r2SCAN+U gives BaPuO4(OH)·H2O (space group P-1) a Pu spin moment magnitude (with SOC) of 0.93 μB. r2SCAN+rVV10 gives Tl2UCl4F2 (space group C2/m) a U spin moment magnitude (with SOC) of 1.48 μB. r2SCAN+U gives LiTl2PuBr6 (space group P21/c) a Pu spin moment magnitude (with SOC) of 4.64 μB and a total spin moment (SOC included) of 4.85 μB per formula unit. r²SCAN predicts that AgPt(PO4)2 (space group P-1) has an Ag spin moment magnitude (with SOC) of 0.22 μB and a total spin moment (SOC included) of 0.88 μB per formula unit. r2SCAN+U gives LiPbPuO5 (space group C2/c) a Pu spin moment magnitude (with SOC) of 1.02 μB. r2SCAN+rVV10 predicts that Cs3Ce2SnS6 (space group C2/m) has a Ce spin moment magnitude (with SOC) of 0.55 μB. r2SCAN+rVV10 gives Ag5HgCl12 (space group P-1) an Ag spin moment magnitude (with SOC) of 0.38 μB. r2SCAN+rVV10 gives Rb2Pd4U6Se17 (space group P4/mnc) a U spin moment magnitude (with SOC) of 1.82 μB and a total spin moment (SOC included) of 11.37 μB per formula unit. r²SCAN gives Yb2Cr2C3 (space group C2/m) a Cr spin moment magnitude (with SOC) of 0.68 μB. r²SCAN predicts that Ti4NbBi4 (space group I4/m) has a Ti spin moment magnitude (with SOC) of 0.45 μB, a Nb spin moment magnitude (with SOC) of 0.21 μB and a total spin moment (SOC included) of 1.89 μB per formula unit. r2SCAN+rVV10 gives Pu2OBr8 (space group Immm) a Pu spin moment magnitude (with SOC) of 2.77 μB. r²SCAN predicts that Eu2TaN3 (space group Cmc21) has a Eu spin moment magnitude (with SOC) of 6.57 μB and a total spin moment (SOC included) of 13.95 μB per formula unit. r²SCAN predicts that Ce2AcNpO8 (space group Pmmm) has a Np spin moment magnitude (with SOC) of 1.67 μB. r2SCAN+rVV10 gives SnV4Te8 (space group F-43m) a Te spin moment magnitude (with SOC) of 0.13 μB and a total spin moment (SOC included) of 7.80 μB per formula unit. r2SCAN+rVV10 gives Ag3NpI8 (space group R-3m) a Np spin moment magnitude (with SOC) of 3.02 μB, an I spin moment magnitude (with SOC) of 0.09 μB and a total spin moment (SOC included) of 2.12 μB per formula unit. r²SCAN predicts that LiAmS2 (space group R-3m) has an Am spin moment magnitude (with SOC) of 5.66 μB and a total spin moment (SOC included) of 5.84 μB per formula unit.